Simulation summary

We ran r²SCAN+rVV10 on P42/nmc tetragonal Hf$_{0.5}$Zr$_{0.5}$O$_2$, Sc on 6.25% of cation sites, compensating O vacancies on 1.56% of O sites (clamped to the polar phase's (111) plane at +3% biaxial strain, in its own lowest orientation, one quasi-random Hf15Zr15Sc2O63 cell) (remark: the tetragonal cell is distorted, and is tetragonal only on average) and found that its Born effective charge Z* of Sc (average) is 3.89 e, its Born effective charge Z* of Hf (average) is 5.19 e, its Born effective charge Z* of Zr (average) is 5.28 e and its Born effective charge Z* of O (average) is -2.62 e.